| Compound | Space group | System | Method | Remark | Result |
|---|---|---|---|---|---|
| B1 C1 Cu1 Ru1 (010) | Amm2, orthorhombic | film thickness 3.5 Å | r²SCAN | - | theoretical band gap 0.0 eV |
| Fe1 Mn1 Ni1 (110) | Pmmm, orthorhombic | film thickness 6.0 Å | r²SCAN | doubtful | workfunction 4.8 eV |